{"compound": "H interstitial in 1:4:1 (In:Ga:Zn) amorphous In-Ga-Zn oxide", "system": "mean of the values at the individual sites", "method": "HSE06 (relaxed in HSE06) + transition-state theory with r2SCAN prefactors", "remark": "a learned potential made the glass; not checked against measurements", "log10 of the lowest-barrier hop's rate per second (charge +1, the proton moves to another O, at 100 °C)": 4.8, "log10 of the lowest-barrier hop's rate per second (charge +1, the proton moves to another O, at 250 °C)": 7.1, "log10 of the lowest-barrier hop's rate per second (charge +1, the proton moves to another O, at 400 °C)": 8.4}
{"compound": "amorphous In-Ga-Zn oxide (In:Ga:Zn = 5:1:6)", "system": "O atom (bonded to 3 Zn; 3.59 Å from the defect) at interstitial H (charge -1; as H on metal; nearest metals Zn at 1.7 Å, Zn at 1.8 Å, Zn at 2.7 Å, Zn at 3.1 Å and Zn at 3.2 Å)", "method": "r²SCAN", "remark": "such values missed their lab check; a learned potential made the glass; usually not the lowest form at this charge", "quadrupole coupling C_Q of ¹⁷O [MHz]": 4.26, "field-gradient asymmetry η": 0.56}
{"compound": "PH3 on the 2×1 Si(100) surface, each dimer half OH- and half H-terminated, with the OH ends all on one side of the row", "system": "adsorbed as the whole molecule, 0.85 per square nanometre", "method": "r2SCAN+rVV10", "deformation energy of the surface [eV]": 0.06, "deformation energy of the adsorbate [eV]": 0.01, "interaction energy of the deformed adsorbate and surface [eV]": -0.39, "nonlocal dispersion term of the adsorption energy [eV]": -0.13, "zero-point energy change on adsorption [eV]": 0.05, "highest harmonic wavenumber of the adsorbate [cm-1]": 2447}
{"compound": "rutile stannic oxide", "system": "fluorine–vacancy pair moving on the oxygen sublattice, path: the lowest for long-range travel, charge +3", "method": "r²SCAN", "remark": "the pair may not be bound; a rival form or path lies close; not checked against measurements", "lowest principal value of the saddle's elastic dipole less the ground state's orientation average (positive if it expands the crystal) [eV]": -4.7, "middle principal value of the saddle's elastic dipole less the ground state's orientation average (positive if it expands the crystal) [eV]": 0.3, "highest principal value of the saddle's elastic dipole less the ground state's orientation average (positive if it expands the crystal) [eV]": 3.3}
{"compound": "AlN(10-10) with all outermost Al and N atoms singly capped by F and H respectively", "system": "etch step *AlF + *N + HF(g) + H2O(g) → *AlF-F + *N-H + H2O(g) (HF splitting its H-F bond over AlF and N, with H2O as the proton's relay), computational cell spanning 0.93 nm² in the surface plane", "method": "transition-state theory on RPBE//r2SCAN+rVV10", "remark": "not checked against measurements; the products lie above the transition state", "log10 of the rate constant of crossing the barrier in s⁻¹ (from the adsorbed state, 25 °C)": -38.7, "log10 of the rate constant of crossing the barrier in s⁻¹ (from the adsorbed state, 250 °C)": -17.6, "log10 of the rate constant of crossing the barrier in s⁻¹ (from the adsorbed state, 600 °C)": -6.4}
{"compound": "a-InGaZnO (In:Ga:Zn = 2:2:1) with one O atom replaced by F", "system": "at the oxygen site whose three bonds to indium measured 2.05, 2.07 and 2.14 Å before defect formation", "method": "HSE06 (relaxed in HSE06)", "remark": "a learned potential made the glass; not checked against measurements; one site in one model; includes a lasting rearrangement of the glass", "transition level below conduction band (+1/-1) [eV]": -0.81}
{"compound": "amorphous multicomponent oxide with In, Ga and Zn cations in a mole ratio of 10:1:1", "system": "In atom (bonded to 5 O and 1 H; to 6 O without the defect; 2.14 Å from the defect) at an O vacancy holding one H (charge -1; as H on metal; the missing O was bonded to 4 In; nearest metals In at 2.2 Å, In at 2.2 Å, In at 2.2 Å, In at 2.3 Å and In at 3.6 Å)", "method": "HSE06 on r2SCAN geometries", "remark": "such values missed their lab check, which had only other elements; a learned potential made the glass; it may ionize in a larger cell; metals trap two of the electrons, and in HSE06 such forms are almost never as stable as charge +1", "quadrupole coupling C_Q of ¹¹⁵In [MHz]": 240}
{"compound": "tungstenite (tungsten disulphide)", "space_group": "P63/mmc, no. 194", "system": "tungsten-site bismuth (Bi(W)), chemical potentials referenced to the elemental phases", "method": "HSE", "remark": "a hybrid suits this metal reservoir poorly; not checked against measurements", "formation energy with Fermi level at valence band top (charge -2) [eV]": 8.35}
{"compound": "a-InGaZnO4 at a low density of 5.53 g/cm³", "system": "Zn atom (bonded to 3 O; to 4 O without the defect; 3.77 Å from the defect) at interstitial H (charge -1; as a hydroxyl; nearest metals Ga at 2.4 Å, Ga at 2.5 Å, Zn at 2.5 Å, Zn at 2.7 Å and In at 2.9 Å)", "method": "HSE06 on r2SCAN geometries", "remark": "such values missed their lab check; a learned potential made the glass; metals trap two of the electrons, and in HSE06 such forms are almost never as stable as charge +1; includes a lasting rearrangement of the glass", "quadrupole coupling C_Q of ⁶⁷Zn [MHz]": 44.1}
{"compound": "gaseous SnFCl2⁻", "system": "singlet, anion of: dichlorofluorotin", "method": "ωB97X-D3(BJ)", "zero-point energy [eV]": 0.092}
{"compound": "N + Zn system (two neutral atoms in free space)", "system": "lowest-energy state found, classical scattering from the repulsive branch, as a function of c.m. collision energy", "method": "scalar-relativistic ωB97M-V", "remark": "not checked against measurements", "momentum-transfer cross section (at 100 eV) [Å²]": 2.14, "momentum-transfer cross section (at 300 eV) [Å²]": 1.19, "momentum-transfer cross section (at 1000 eV) [Å²]": 0.580, "momentum-transfer cross section (at 3000 eV) [Å²]": 0.250}
{"compound": "gas-phase dissociation Ru(allyl)I(CO)2 → Ru(allyl)I(CO) + CO", "method": "PBE0-D3(BJ)//ωB97X-D3(BJ)", "remark": "not checked against measurements", "bond dissociation energy at 0 K [eV]": 1.42}
{"compound": "S substituting for Si at the (113) twin boundary in C54 TiSi2", "system": "1.4 solute atoms per nm², with a the shortest axis and c the longest", "method": "RPBE", "remark": "not checked against measurements", "segregation energy from the same sort of site in bulk TiSi2 (negative if bound) (most stable site) [eV]": -0.32}
{"compound": "F interstitial at the coincidence-lattice interface between Si-terminated CoSi2(111) and Ti(0001)", "system": "1 solute per 0.86 nm², 7:12 surface unit cell match, twist angle 10.9°, Ti strain -2.2% and -2.2%", "method": "GGA-PBEsol", "remark": "the same calculation in r2SCAN missed its lab check; an idealized interface, with no sites tried inside the Ti; the partner has distorted; the fracture surfaces are metastable; the interface was relaxed in a higher electronic state; the conductor would break within itself first", "Rice-Wang change in the work of separation per solute atom (negative if embrittling) (solute on the CoSi2 fracture surface) [eV]": 0.05}
{"compound": "gas-phase dissociative electron attachment e⁻ + Ti(iPr)(OMe)3 → Ti(OMe)3⁻ + iPr", "method": "r2SCAN-D4//ωB97X-D3(BJ)", "remark": "not checked against measurements", "thermochemical threshold energy at 0 K [eV]": 2.14}
{"compound": "non-crystalline Si3N4 with 4.3 surface NH2 and 4.3 surface NH per square nanometer", "system": "BCl3 adsorbed, 1.16 nm² supercell, gas pressure 10 Pa", "method": "transition-state theory on r2SCAN+rVV10", "remark": "not checked against measurements; includes a surface proton's move; one patch of a glass that a learned potential made; the slab has a lower form", "log10 of the equilibrium fractional coverage by the intact molecule, ignoring reactions (250 °C)": 0.0}
{"compound": "hydroxylated m-HfO2(-111) slab with 2.3 singly coordinated and 2.3 bridge-bonded OH groups per nm² of surface", "system": "N atom (in C2H6HfN; bonded to 2 C and Hf) of the adsorbed product of the step O-H* + (O)2Hf(NMe2)2* → (O)3Hf(NMe2)* + HNMe2 (earlier: Hf(NMe2)4 binds at O-H and loses NMe2 as HNMe2, then the grafted group loses NMe2 as HNMe2 to another O-H), adsorbed at a surface density of 0.76 × 10¹⁴ per cm²", "method": "HSE06 ΔSCF on r2SCAN+rVV10 geometries", "remark": "not checked against measurements; the product may have lower forms", "core-level N 1s binding-energy shift (relative to N bonded to 2 C and Hf in gaseous Hf(NMe2)4) [eV]": -0.48}
{"compound": "gas-phase dissociation BMe(NEt2) → BMe + NEt2", "method": "PBE0-D3(BJ)//ωB97X-D3(BJ)", "remark": "not checked against measurements", "bond dissociation energy at 0 K [eV]": 4.28}
{"compound": "Cl + K system (two neutral atoms in free space)", "system": "lowest state found, E(AB) − E(A) − E(B)", "method": "scalar-relativistic PBE0", "remark": "not checked against measurements", "interaction energy (0.15 Å apart) [eV]": 11259.0, "interaction energy (0.2 Å apart) [eV]": 6465.0, "interaction energy (0.25 Å apart) [eV]": 4122.2, "interaction energy (0.3 Å apart) [eV]": 2840.3, "interaction energy (0.35 Å apart) [eV]": 1959.1, "interaction energy (0.4 Å apart) [eV]": 1389.5}
{"compound": "copper dialuminide (CuAl2)", "space_group": "I4/mcm, no. 140", "system": "substitutional F (F_Cu) in the off-centre configuration", "method": "r²SCAN", "remark": "not checked against measurements", "formation energy relative to that of F's most stable site (extreme Cu-rich limit, where a native defect costs no energy) [eV]": 1.60, "formation energy relative to that of F's most stable site (extreme Al-rich limit, where a native defect costs no energy) [eV]": 0.71, "formation energy relative to that of F's most stable site (chemical potentials midway between their two extremes) [eV]": 1.15}
{"compound": "SiCl3* → SiCl2* + Cl* on the Sc/Si-terminated ScSi(010) surface (lattice constants c < a < b)", "method": "harmonic transition-state theory on optB88-vdW//rev-vdW-DF2", "remark": "the same calculation in rev-vdW-DF2 missed its lab check on barriers; the program warned about an electronic state; the saddle has no imaginary mode on a rigid slab; the barrier may be too low, as DFT didn't follow the whole path", "log10 of the forward rate constant in s⁻¹ (200 °C)": 12.3, "log10 of the forward rate constant in s⁻¹ (300 °C)": 12.3, "log10 of the forward rate constant in s⁻¹ (400 °C)": 12.3, "log10 of the backward rate constant in s⁻¹ (300 °C, per site at unit coverages)": 0.9}
{"compound": "the reaction CH2CH* → CH2* + CH* on Al-terminated Al3Ti(110)", "method": "rev-vdW-DF2", "remark": "this method missed its lab check", "activation barrier from the adsorbed reactant [eV]": 0.91}
{"compound": "the gas-phase dissociative ionization e⁻ + WF(OH) → W(OH)⁺ + F + 2 e⁻", "method": "r2SCAN-D4//ωB97X-D3(BJ)", "remark": "not checked against measurements; a ground state's spin is unsure", "thermochemical threshold energy at 0 K [eV]": 13.38}
{"compound": "La,Nb:HfO2, orthorhombic Pbcn, 6.25% La + 6.25% Nb on cation sites", "system": "fully relaxed, single Hf28La2Nb2O64 SQS", "method": "HSE06 on r2SCAN+rVV10 geometries", "remark": "not checked against measurements", "energy relative to the polar Pca21 phase [meV per formula unit]": -9.1}
{"compound": "the gas-phase reaction SiH2(SMe2) → SiH2 + Me2S", "method": "ωB97M-V//PBE0-D3(BJ)", "remark": "not checked against measurements", "bond dissociation enthalpy at 298 K [kJ/mol]": 110.1, "Gibbs energy of reaction at 298 K and 1 bar [kJ/mol]": 68, "Gibbs energy of reaction at 500 K and 1 bar [kJ/mol]": 39, "Gibbs energy of reaction at 700 K and 1 bar [kJ/mol]": 12}
{"compound": "wurtzite gallium(III) nitride", "space_group": "P63mc, no. 186", "system": "germanium–vacancy complex (Ge(Ga)–V(N)), minimum-energy configuration at every charge state", "method": "HSE", "remark": "not checked against measurements", "change in formation energy at a hydrostatic volume change of -1.5% (charge 0) [meV]": -23, "change in formation energy at a hydrostatic volume change of +1.5% (charge 0) [meV]": 8, "change in formation energy at -2% biaxial strain in the (001) plane (charge 0) [meV]": -568, "change in formation energy at +2% biaxial strain in the (001) plane (charge 0) [meV]": 393, "change in formation energy at -1% strain under uniaxial stress along [100] in the most favourable orientation (charge 0) [meV]": -89, "change in formation energy at +1% strain under uniaxial stress along [100] in the most favourable orientation (charge 0) [meV]": 76}
{"compound": "the aqueous cleavage of the Si-O bond of Si(OH)3-OB(OH)3⁻ (a cluster model of borosilicate glass) by HF with H3O⁺", "system": "3 further explicit waters, etchant at 1 mol/L, its parts already together, associative path", "method": "ωB97M-V/C-PCM//B3LYP-D4", "remark": "this method missed its lab check", "Gibbs energy barrier at 25 °C (largest rise from the reactants or any minimum reached first) [kJ/mol]": 54.1, "log10 of the Eyring rate per bond in s⁻¹ (25 °C, 1 mol/L of preassociated etchant)": 3.3}
{"compound": "porous organosilica glass (SiCOH) with Me/Si = 2/3 (simulation cell: Si27C18O45H54)", "system": "reaction Si-CH3 + NH3 → Si-NH2 + CH4 of one molecule with one Si-CH3 bond, at one 1.84 Å bond picked for a low transition state and for a low product, with the attacked Si bonded to 3 O and 1 C, and the leaving C to 3 H and 1 Si at angles of 111°, 111° and 111° to the bond, in the product", "method": "r2SCAN+rVV10", "remark": "the glass is a bond-switching model", "Bader charge of the attacked Si [e]": 3.22, "Bader charge of the molecule's N [e]": -1.64}
{"compound": "CH2-bridged OSG (SiCOH) with CH2 at 25% of the bridging sites (modeled as Si32C16O48H32)", "system": "one H2 molecule, static geometry at the minimum-energy site of one simulation cell, centre 2.91 Å from the closest atom of the guest-free glass, closest contact H···H = 2.79 Å", "method": "r2SCAN+rVV10", "remark": "the glass is a bond-switching model", "harmonic wavenumber of the guest with the glass held still (highest mode) [cm-1]": 4330, "harmonic wavenumber of the guest with the glass held still (2nd highest mode) [cm-1]": 270, "harmonic wavenumber of the guest with the glass held still (3rd highest mode) [cm-1]": 180, "harmonic wavenumber of the guest with the glass held still (4th highest mode) [cm-1]": 140}
{"compound": "Al- and Ta-codoped o-ZrO2 (Pca2₁), Al at 6.25% and Ta at 6.25% of the cation sublattice", "system": "σ = 0, Zr28Al2Ta2O64 SQS (one configuration), monodomain, direction 1 = longest axis, direction 3 = +P defined from the fluorite structure", "method": "DFT-LDA", "remark": "not checked against measurements", "elastic constant C11 [GPa]": 366, "elastic constant C22 [GPa]": 385, "elastic constant C33 [GPa]": 379, "elastic constant C23 [GPa]": 132, "elastic constant C13 [GPa]": 114, "elastic constant C12 [GPa]": 146}
{"compound": "reaction RhCp(CO)2* + H* → Rh(CO)2* + CpH* on Al/Rh-terminated RhAl(110)", "method": "rev-vdW-DF2", "remark": "this method puts whole depositions too far uphill", "reaction energy (each species adsorbed separately) [eV]": -0.46}
{"compound": "clean RuAl(110)", "system": "C atom (bonded to 3 H and C; one of 2 alike) of intact adsorbed iPrOH, adsorbed at a surface density of 1.00 × 10¹⁴ per cm²", "method": "RPBE ΔSCF on r2SCAN+rVV10 geometries", "remark": "its lab check passed, but had no case like this", "core-level C 1s binding energy (from the Fermi level, calibrated to one measured line) [eV]": 284.80}